Computed values

r2SCAN run on cubic Dy5Lu3Ir2In2 (F-43m) (remark: 4f moments left out) finished: net magnetic moment μ = 0.00 μB/atom
r2SCAN run on monoclinic AgInSi2O6 (C2/c) finished: net magnetic moment μ = 0.00 μB/atom
r2SCAN run on hexagonal Rb2Sc2HfO6 (P6_3/mcm) finished: net magnetic moment μ = 0.00 μB/atom
r2SCAN run on hexagonal Ca3(BO3)As (P6_3/mmc) finished: net magnetic moment μ = 0.00 μB/atom
r2SCAN+rVV10 run on cubic BaLa26HfAs26 (Pm-3m) finished: net magnetic moment μ = 0.00 μB/atom
r2SCAN run on pyrite-type OsS2 (Pa-3) finished: net magnetic moment μ = 0.00 μB/atom
r2SCANh run on rhombohedral ordered Rb0.25K0.5Na0.25InO2 (R-3m) finished: net magnetic moment μ = 0.00 μB/atom
r2SCAN run on NaYAgScO4 (P21/m) finished: net magnetic moment μ = 0.00 μB/atom
r2SCAN run on cubic Co13Ge3 (Pm-3m) finished: net magnetic moment μ = 1.36 μB/atom
HSE06 run on triclinic LaMn3(IO3)(SeO3)7 (P1) (remark: the magnetic order is undecided) finished: net magnetic moment μ = 0.08 μB/atom
r2SCAN+rVV10 run on tetragonal CsTi4W6In4 (P4/mmm) finished: net magnetic moment μ = 0.00 μB/atom
PBEsol run on tetragonal HfNbC2 (P4/nmm) finished: net magnetic moment μ = 0.00 μB/atom
r2SCAN run on trigonal Li2Ti4N5 (P-3m1) finished: net magnetic moment μ = 0.00 μB/atom
r2SCAN run on tetragonal NiCu2Zn2 (I4/mmm) finished: net magnetic moment μ = 0.00 μB/atom
r2SCAN run on tetragonal NbMnSb (P4/nmm) finished: net magnetic moment μ = 0.00 μB/atom
r2SCAN run on orthorhombic RaIrO3 (Pnma) (remark: the magnetic order is undecided) finished: net magnetic moment μ = 0.05 μB/atom
r2SCAN run on chalcopyrite MgSiP2 finished: net magnetic moment μ = 0.00 μB/atom
r2SCAN run on cubic HgS (Pm-3n) finished: net magnetic moment μ = 0.00 μB/atom
r2SCAN run on gamma-InSe (R3m) finished: net magnetic moment μ = 0.00 μB/atom
r2SCAN+rVV10 run on ZnSnP2 (P-4m2) finished: net magnetic moment μ = 0.00 μB/atom
r2SCAN run on TaNb38O40 (P1) finished: net magnetic moment μ = 0.00 μB/atom
r2SCAN run on cubic Sc4Pd3Sn (Im-3m) finished: net magnetic moment μ = 0.00 μB/atom
r2SCAN run on monoclinic Lu16Zr15PO55N (Pm) finished: net magnetic moment μ = 0.00 μB/atom
PBEsol run on rhombohedral Hf4TaC5 (R-3m) finished: net magnetic moment μ = 0.00 μB/atom
r2SCAN run on Mg3W2O10 (Pbcn) (remark: the magnetic order is undecided) finished: net magnetic moment μ = 0.13 μB/atom
r2SCAN+D4 run on monoclinic Li2VO3(OH) (P2_1) finished: net magnetic moment μ = 0.00 μB/atom
r2SCAN+rVV10 run on rhombohedral RbAlTi2N4 (R-3m) finished: net magnetic moment μ = 0.00 μB/atom
r2SCAN+rVV10 run on Pd9Se (P4/nmm) (remark: the magnetic order is undecided) finished: net magnetic moment μ = 0.24 μB/atom
r2SCAN+rVV10 run on PdCd4 (I4/m) finished: net magnetic moment μ = 0.00 μB/atom
r2SCAN run on tetragonal CsSc4FeOsTe2 (P4/mmm) (remark: the magnetic order is undecided) finished: net magnetic moment μ = 0.05 μB/atom
r2SCAN run on orthorhombic Pd2PtAl6 (Immm) finished: net magnetic moment μ = 0.00 μB/atom
r2SCANh run on monoclinic Cu2HgIn2S5 (Cm) finished: net magnetic moment μ = 0.00 μB/atom